a (112̄0)-oriented CdI2-type nickel ditelluride surface (9.6 Å thick film) was studied in PET-OMat-S (machine-learned potential), where its surface energy σ equals 0.56 J/m². Within PET-MAD-S 1.6 (machine-learned potential), the (010) surface of SrCaCd4Sb4 [C2/m] (7.0 Å film) is found to have a surface energy σ of 0.59 J/m². Within PET-OMat-S (machine-learned potential), a (1 0 0)-oriented In₃P₂Sb surface [I4̄m2, #119] (6.5 Å thick film) is found to have a surface energy σ of 0.48 J/m². a (112̄0)-oriented ordered Cd₀.₅Zn₀.₅Te surface [P3m1, #156] (4.5 Å thick film) was studied in PBE, where its surface energy σ equals 0.14 J/m². a (0 1 0)-oriented PtHfGe₂ surface [Pmn2₁, #31] (11.5 Å thick film) was studied in PET-OMAD-S (machine-learned potential), where its surface energy σ equals 1.32 J/m². Within PBEsol, a (1 1 0)-oriented PtSc₂Li surface [Fm3̄m, #225] (6.9 Å thick film) is found to have a surface energy σ of 1.38 J/m². a (0 1 0)-oriented SnRh₂ surface [Pnma, #62] (8.4 Å thick film) was studied in r2SCAN (remark: doubtful: it includes the strain energy of another functional's geometry), where its surface energy σ equals 1.66 J/m². Within PBE+D3(BJ), a (101̄0)-oriented NiAs-type CuSn surface (7.1 Å thick film) (remark: doubtful: it includes the strain energy of another functional's geometry) is found to have a surface energy σ of 1.36 J/m². The (0001) surface of ScInO3 [R-3] (19.1 Å film) was studied in PBEsol, where its surface energy σ equals 1.24 J/m². Within SevenNet-0 (machine-learned potential), the (001) surface of ThB12 [Fm-3m] (3.8 Å film) is found to have a surface energy σ of 2.60 J/m². Within PBEsol, a (1 0 0)-oriented Pt₂ThSi₂ surface [P4/nmm, #129] (8.5 Å thick film) is found to have a surface energy σ of 1.66 J/m². Within PET-MAD-S 1.6 (machine-learned potential), a (112̄0)-oriented PbHCl surface [P6₃/mmc, #194] (3.9 Å thick film) is found to have a surface energy σ of 0.19 J/m².